DFT results

r2SCAN meta-GGA predicts that a (110) slab of AlCu4Zn4 in I4/mmm (11.0 Å film) (remark: doubtful) has a density of states within about 0.2 eV of the Fermi level of 0.256 states/eV per atom.
DFT (PBEsol) predicts that Al6CrTi in P4/mmm has a density of states within about 0.4 eV of the Fermi level of 0.486 states/eV per atom, a spin polarisation near the Fermi level of 5.96 % and a largest spin moment on one atom of 1.700 μB.
HISS+SOC predicts that a (110) slab of GaTi3Zn2 in P4/mmm (4.0 Å film) (remark: doubtful: the k-mesh, or the interpolation on it, may be too coarse) has a density of states within about 0.2 eV of the Fermi level of 0.360 states/eV per atom.
PET-OMAD-S+D3(BJ) (machine-learned potential) gives Be2CdSe3 in Fdd2 (remark: without LO-TO splitting) a highest zone-center phonon of 547 cm⁻¹.
DFT-LDA gives the (010) surface of Pb3SeTe2 in C2/c (13.4 Å film) (remark: doubtful: it includes the strain energy of another functional's geometry) a surface energy of 0.4 J/m².
DFT (PBEsol) gives a (010) slab of Ca5LaN4 in C2/m (3.6 Å film) a surface energy of 0.8 J/m².
DFT (PBEsol) predicts that an arsenic dopant on a phosphorus site (As_P) (next to 3 Pd) in La2P2PdPt in P-6m2 (1 in 8) has a substitution energy of 0.3 eV.
r2SCAN+SOC predicts that the (010) surface of Ba2Au2Sn in Immm (6.4 Å film) (remark: doubtful: it includes the strain energy of another functional's geometry) has a surface energy of 0.4 J/m².